DFT-r2SCAN gives the (Hf_Zr + Cl_O) complex in baddeleyite (ZrO2) (charge state +1, at the O site coordinated by 3 Zr at 2.05–2.16 Å) (remark: such values missed their lab check, which had only other elements) a defect-induced change in the 3d binding energy of one zirconium atom 3.0 Å from the center of the defect (initial-state model, relative to the perfect crystal) of 0.40 eV, a defect-induced change in the 3d binding energy of one zirconium atom 3.1 Å from the center of the defect (initial-state model, relative to the perfect crystal) of 0.20 eV, a defect-induced change in the 3d binding energy of one zirconium atom 3.5 Å from the center of the defect (initial-state model, relative to the perfect crystal) of 0.22 eV and a defect-induced change in the 3d binding energy of one zirconium atom 4.4 Å from the center of the defect (initial-state model, relative to the perfect crystal) of 0.26 eV.
DFT-r2SCAN predicts that the (Ta_Hf + C_O) complex in ordered Hf0.5Zr0.5O2 in Pc (-1 charge state, polar o-phase, Hf and Zr ordered on alternate (001) planes, O site with O–Hf = 2.12–2.24 Å (×2) and O–Zr = 2.15–2.26 Å (×2)) (remark: such values missed their lab check, which had only other elements) has a defect-induced change in the 3d binding energy of one zirconium atom 2.6 Å from the center of the defect (initial-state model, relative to the perfect crystal) of -0.78 eV and a defect-induced change in the 3d binding energy of one zirconium atom 2.9 Å from the center of the defect (initial-state model, relative to the perfect crystal) of -0.62 eV.